Calculated properties

Within transition-state theory on r2SCAN+rVV10 with RPBE's prefactor, a single Mo adatom on the Co(0001) surface alloy with 25 at.% Si in the outermost layer (remark: not checked against measurements; the added element's arrangement is assumed) is found to have a rate per path of hopping in the easiest direction (25 °C) of 9.8e+09 s⁻¹, a rate per path of hopping in the easiest direction (100 °C) of 3.2e+10 s⁻¹ and a rate per path of hopping in the easiest direction (250 °C) of 1.2e+11 s⁻¹. Within transition-state theory on PBEsol with r2SCAN+rVV10's prefactor, a single Re adatom on W(110) (remark: the same calculation in r2SCAN+rVV10 missed its lab check on barriers) is found to have a rate per path of hopping in the easiest direction (25 °C) of 3e-06 s⁻¹, a rate per path of hopping in the easiest direction (100 °C) of 0.011 s⁻¹, a rate per path of hopping in the easiest direction (250 °C) of 120 s⁻¹ and a rate per path of hopping in the easiest direction (400 °C) of 22000 s⁻¹. a Cu adatom on bare GaAs(110) was studied in transition-state theory on PBEsol with r2SCAN+rVV10's prefactor (remark: the same calculation in r2SCAN+rVV10 missed its lab check on barriers; the adatom is metastable, as it's lower once it enters or rearranges the surface; only a scale, as the barrier is under 3 kT), where its rate per path of hopping in the easiest direction (100 °C) equals 2.1e+11 s⁻¹, its rate per path of hopping in the easiest direction (250 °C) equals 4.2e+11 s⁻¹ and its rate per path of hopping in the easiest direction (400 °C) equals 6.2e+11 s⁻¹. Within transition-state theory on rev-vdW-DF2, a single O atom adsorbed on the bare (001) surface of W2N in the tetragonal β-Mo2N structure (remark: the same calculation in r2SCAN+rVV10 missed its lab check on barriers; the surface is metastable, as it has a lower form) is found to have a rate per path of hopping in the easiest direction (25 °C) of 19000 s⁻¹, a rate per path of hopping in the easiest direction (100 °C) of 890000 s⁻¹, a rate per path of hopping in the easiest direction (250 °C) of 7.4e+07 s⁻¹ and a rate per path of hopping in the easiest direction (400 °C) of 8.7e+08 s⁻¹. an O adatom on Ta(110) was studied in transition-state theory on r2SCAN+rVV10 (remark: this method missed its lab check on barriers), where its rate per path of hopping in the easiest direction (25 °C) equals 630 s⁻¹, its rate per path of hopping in the easiest direction (100 °C) equals 67000 s⁻¹, its rate per path of hopping in the easiest direction (250 °C) equals 1.3e+07 s⁻¹ and its rate per path of hopping in the easiest direction (400 °C) equals 2.5e+08 s⁻¹. a Cu adatom on Ru(10-10) was studied in transition-state theory on r2SCAN+rVV10 with PBEsol's prefactor (remark: this method missed its lab check on barriers; the slab's magnetism may be an artefact), where its rate per path of hopping in the easiest direction (25 °C) equals 1.1e+08 s⁻¹, its rate per path of hopping in the easiest direction (100 °C) equals 9.2e+08 s⁻¹, its rate per path of hopping in the easiest direction (250 °C) equals 1.1e+10 s⁻¹ and its rate per path of hopping in the easiest direction (400 °C) equals 4.3e+10 s⁻¹. Within transition-state theory on PBEsol with r2SCAN+rVV10's prefactor, a single Ru adatom on the Mo(110) surface alloy with 25 at.% Zr in the outermost layer (remark: not checked against measurements; the added element's arrangement is assumed) is found to have a rate per path of hopping in the easiest direction (25 °C) of 6.5e-14 s⁻¹, a rate per path of hopping in the easiest direction (100 °C) of 8.9e-09 s⁻¹, a rate per path of hopping in the easiest direction (250 °C) of 0.0064 s⁻¹ and a rate per path of hopping in the easiest direction (400 °C) of 11 s⁻¹. a single Ir adatom on bare CoSi2(111), ending in a Si-Co-Si trilayer was studied in transition-state theory on r2SCAN+rVV10 (remark: this method missed its lab check on barriers), where its rate per path of hopping in the easiest direction (25 °C) equals 2.1e-28 s⁻¹, its rate per path of hopping in the easiest direction (100 °C) equals 2.8e-20 s⁻¹, its rate per path of hopping in the easiest direction (250 °C) equals 5e-11 s⁻¹ and its rate per path of hopping in the easiest direction (400 °C) equals 6.7e-06 s⁻¹. Within transition-state theory on r2SCAN+rVV10, an isolated chlorine adatom on the clean (0001) face of alpha-phase Al2O3 (remark: this method missed its lab check on barriers; may depend on the cell and k-mesh) is found to have a rate per path of hopping in the easiest direction (25 °C) of 2.7e-05 s⁻¹, a rate per path of hopping in the easiest direction (100 °C) of 0.073 s⁻¹, a rate per path of hopping in the easiest direction (250 °C) of 590 s⁻¹ and a rate per path of hopping in the easiest direction (400 °C) of 87000 s⁻¹. a single W adatom on a WS2 monolayer was studied in transition-state theory on HSE06//r2SCAN+rVV10 with r2SCAN+rVV10's prefactor (remark: the same calculation in r2SCAN+rVV10 missed its lab check on barriers; the adatom is metastable, as it's lower once it enters or rearranges the surface), where its rate per path of hopping in the easiest direction (25 °C) equals 3.7e+08 s⁻¹, its rate per path of hopping in the easiest direction (100 °C) equals 2.5e+09 s⁻¹, its rate per path of hopping in the easiest direction (250 °C) equals 2.3e+10 s⁻¹ and its rate per path of hopping in the easiest direction (400 °C) equals 7.7e+10 s⁻¹. Within transition-state theory on r2SCAN+rVV10, an As adatom on bare InAs(110) (remark: this method missed its lab check on barriers; a lower route may have been missed; probably depends on the cell's size) is found to have a rate per path of hopping in the easiest direction (25 °C) of 0.0012 s⁻¹, a rate per path of hopping in the easiest direction (100 °C) of 1.6 s⁻¹, a rate per path of hopping in the easiest direction (250 °C) of 5400 s⁻¹ and a rate per path of hopping in the easiest direction (400 °C) of 500000 s⁻¹. a single Zn adatom on bare α-quartz SiO2(0001), closed by siloxane bridges was studied in transition-state theory on PBEsol (remark: the same calculation in r2SCAN+rVV10 missed its lab check on barriers; the prefactor is assumed, and may be tenfold off; only a scale, as the barrier is under 3 kT), where its rate per path of hopping in the easiest direction (25 °C) equals 5.5e+12 s⁻¹, its rate per path of hopping in the easiest direction (100 °C) equals 7.1e+12 s⁻¹, its rate per path of hopping in the easiest direction (250 °C) equals 1e+13 s⁻¹ and its rate per path of hopping in the easiest direction (400 °C) equals 1.3e+13 s⁻¹. a single Mo adatom on the Cu(100) surface alloy with 25 at.% Zr in the outermost layer was studied in transition-state theory on PBEsol (remark: not checked against measurements; the adatom is metastable, as it's lower once it enters or rearranges the surface; functionals disagree on its spin; the added element's arrangement is assumed; the prefactor is assumed, and may be tenfold off), where its rate per path of hopping in the easiest direction (25 °C) equals 6.7e+07 s⁻¹, its rate per path of hopping in the easiest direction (100 °C) equals 8.3e+08 s⁻¹, its rate per path of hopping in the easiest direction (250 °C) equals 1.6e+10 s⁻¹ and its rate per path of hopping in the easiest direction (400 °C) equals 8.8e+10 s⁻¹. Within transition-state theory on PBEsol with r2SCAN+rVV10's prefactor, a B adatom on Ag(111) (remark: the same calculation in r2SCAN+rVV10 missed its lab check on barriers; only a scale, as the barrier is under 3 kT) is found to have a rate per path of hopping in the easiest direction (25 °C) of 9.5e+11 s⁻¹, a rate per path of hopping in the easiest direction (100 °C) of 1.5e+12 s⁻¹, a rate per path of hopping in the easiest direction (250 °C) of 2.4e+12 s⁻¹ and a rate per path of hopping in the easiest direction (400 °C) of 3.2e+12 s⁻¹. Within transition-state theory on r2SCAN+rVV10 with PBEsol's prefactor, a single Ir adatom on Rh(111) under 1.5% of biaxial tension (remark: not checked against measurements; functionals disagree on its spin; the slab's magnetism may be an artefact) is found to have a rate per path of hopping in the easiest direction (25 °C) of 3.7e+08 s⁻¹, a rate per path of hopping in the easiest direction (100 °C) of 2.2e+09 s⁻¹, a rate per path of hopping in the easiest direction (250 °C) of 1.7e+10 s⁻¹ and a rate per path of hopping in the easiest direction (400 °C) of 5.2e+10 s⁻¹. Within transition-state theory on rev-vdW-DF2 with r2SCAN+rVV10's prefactor, a single Mo adatom on a WSe2 monolayer (remark: the same calculation in r2SCAN+rVV10 missed its lab check on barriers) is found to have a rate per path of hopping in the easiest direction (25 °C) of 2.1e+10 s⁻¹ and a rate per path of hopping in the easiest direction (100 °C) of 4.9e+10 s⁻¹. a single Cu adatom on Al(100) was studied in transition-state theory on RPBE with r2SCAN+rVV10's prefactor (remark: the same calculation in r2SCAN+rVV10 missed its lab check on barriers), where its rate per path of hopping in the easiest direction (25 °C) equals 0.0039 s⁻¹, its rate per path of hopping in the easiest direction (100 °C) equals 4.2 s⁻¹, its rate per path of hopping in the easiest direction (250 °C) equals 12000 s⁻¹ and its rate per path of hopping in the easiest direction (400 °C) equals 1e+06 s⁻¹. Within transition-state theory on HSE06//r2SCAN+rVV10 with r2SCAN+rVV10's prefactor, a H adatom on bare AlN(10-10) (remark: the same calculation in r2SCAN+rVV10 missed its lab check on barriers) is found to have a rate per path of hopping in the easiest direction (25 °C) of 7.2e-14 s⁻¹, a rate per path of hopping in the easiest direction (100 °C) of 1.5e-08 s⁻¹, a rate per path of hopping in the easiest direction (250 °C) of 0.018 s⁻¹ and a rate per path of hopping in the easiest direction (400 °C) of 46 s⁻¹. Within transition-state theory on PBEsol with r2SCAN+rVV10's prefactor, Cu/m-HfO2(-111) (single adatom, clean surface) (remark: the same calculation in r2SCAN+rVV10 missed its lab check on barriers) is found to have a rate per path of hopping in the easiest direction (25 °C) of 440 s⁻¹, a rate per path of hopping in the easiest direction (100 °C) of 49000 s⁻¹, a rate per path of hopping in the easiest direction (250 °C) of 1e+07 s⁻¹ and a rate per path of hopping in the easiest direction (400 °C) of 2e+08 s⁻¹. Within transition-state theory on PBEsol, a single Ir adatom on a pseudomorphic two-layer Cu film on Ir(111) (remark: not checked against measurements; the adatom is metastable, as it's lower once it enters or rearranges the surface; it's partly embedded in the top layer; the added element's arrangement is assumed; the prefactor is assumed, and may be tenfold off) is found to have a rate per path of hopping in the easiest direction (25 °C) of 20000 s⁻¹, a rate per path of hopping in the easiest direction (100 °C) of 1.3e+06 s⁻¹, a rate per path of hopping in the easiest direction (250 °C) of 1.6e+08 s⁻¹ and a rate per path of hopping in the easiest direction (400 °C) of 2.4e+09 s⁻¹. a single Pt atom adsorbed on Pt(111) was studied in transition-state theory on RPBE with r2SCAN+rVV10's prefactor (remark: the same calculation in r2SCAN+rVV10 missed its lab check on barriers), where its rate per path of hopping in the easiest direction (25 °C) equals 1e+07 s⁻¹, its rate per path of hopping in the easiest direction (100 °C) equals 1.2e+08 s⁻¹, its rate per path of hopping in the easiest direction (250 °C) equals 2e+09 s⁻¹ and its rate per path of hopping in the easiest direction (400 °C) equals 9.5e+09 s⁻¹. Within transition-state theory on rev-vdW-DF2 with r2SCAN+rVV10's prefactor, one adsorbed silver atom on a dimerized Si(100)-(2×1) surface whose dimer atoms each carry a single hydrogen atom (remark: the same calculation in r2SCAN+rVV10 missed its lab check on barriers; it lies within the top layers, so is no ordinary adatom; only a scale, as the barrier is under 3 kT) is found to have a rate per path of hopping in the easiest direction (100 °C) of 6.5e+10 s⁻¹, a rate per path of hopping in the easiest direction (250 °C) of 1.4e+11 s⁻¹ and a rate per path of hopping in the easiest direction (400 °C) of 2.1e+11 s⁻¹. a single Os atom adsorbed on Os(0001) was studied in transition-state theory on RPBE with r2SCAN+rVV10's prefactor (remark: the same calculation in r2SCAN+rVV10 missed its lab check on barriers), where its rate per path of hopping in the easiest direction (25 °C) equals 0.51 s⁻¹, its rate per path of hopping in the easiest direction (100 °C) equals 200 s⁻¹, its rate per path of hopping in the easiest direction (250 °C) equals 170000 s⁻¹ and its rate per path of hopping in the easiest direction (400 °C) equals 7.4e+06 s⁻¹. isolated Ru_ad on Ti(0001) (biaxial tension, ε = 1.5%) was studied in transition-state theory on PBEsol (remark: not checked against measurements), where its rate per path of hopping in the easiest direction (25 °C) equals 9.1e+06 s⁻¹, its rate per path of hopping in the easiest direction (100 °C) equals 1.1e+08 s⁻¹, its rate per path of hopping in the easiest direction (250 °C) equals 2e+09 s⁻¹ and its rate per path of hopping in the easiest direction (400 °C) equals 9.6e+09 s⁻¹.